At the MACE-MPA-0 (machine-learned potential) level, CrIn₂O₆ (No. 121) shows a K_0 of 130 GPa.

At the PET-OMat-S (machine-learned potential) level, Rh₄Si₆Y (No. 121) shows a K_0 of 152 GPa.

At the PET-OMat-S (machine-learned potential) level, Hf3Si3N8 (R3) shows a K_0 of 162 GPa.

According to PET-OMat-S (machine-learned potential), CdPb₄S₆Sn (No. 10) has a K_0 of 55 GPa.

According to PET-OMat-S (machine-learned potential), Ge₂IrNi₃Si₂ (No. 6) has a K_0 of 157 GPa.

According to r2SCAN, K2AlInSb2 (Cm) has a K_0 of 24 GPa.

According to BEEF-vdW, HNaSe (No. 129) (remark: doubtful: it relaxed to a cell whose proportions differ from the given one's by over 8%) has a K_0 of 8 GPa.

At the PET-OMAD-S (machine-learned potential) level, As₂S₂Sb₄Se (No. 1) (P1 order) shows a K_0 of 17 GPa.

At the HSE06 level, AgTa₃ (No. 223) shows a K_0 of 192 GPa.

At the PBEsol level, IrPd₂ (No. 139) shows a K_0 of 255 GPa.

According to MACE-MPA-0 (machine-learned potential), Fe3GaTl2 (P4/mmm) has a K_0 of 65 GPa.

At the PET-OMat-S (machine-learned potential) level, Hf₂Mg₂Zr (No. 139) shows a K_0 of 66 GPa.

At the r2SCAN level, InPd₅Sc₄ (No. 123) shows a K_0 of 122 GPa.

According to PBEsol, CoPd₂ (No. 139) has a K_0 of 208 GPa.

At the PBEsol level, Al₅Cu₃NiRu (No. 99) shows a K_0 of 154 GPa.

At the PBEsol level, CrF₆Tl₂ (No. 164) shows a K_0 of 29 GPa.